Formula & Symmetry & Method & Remark & ΔH$_{mix}$ relative to Cs$_{3}$Na$_{3}$As$_{2}$ (R$\bar{3}$m) and Rb$_{3}$Na$_{3}$As$_{2}$ (R$\bar{3}$m) [meV per atom] \\
\hline
Na$_{3}$Rb$_{2}$CsAs$_{2}$ & R$\bar{3}$m, rhombohedral & SevenNet-l3i5 (machine-learned potential) & doubtful: the cell and its end members may not have kept one structure & -9.710 \\